Simulation summary

| Compound | Symmetry | Functional | Result |
|---|---|---|---|
| NiPtCu6 | P4/mmm | r²SCAN | volume 11.8 Å³ per atom |
| monoclinic CsLiPuBr$_5$ | C2/c | r2SCAN+U | net spin moment 0.62 μ_B/atom |
| tetragonal Zn$_5$Al$_2$S$_8$ | I-4m2 | r²SCAN | bulk elastic modulus 66 GPa |
| cubic RbBaCoH$_6$ | F-43m | r²SCAN | average Bader volume of Rb 24.8 Å3; average Bader volume of Ba 28.1 Å3; average Bader volume of Co 11.1 Å3; average Bader volume of H 10.2 Å3 |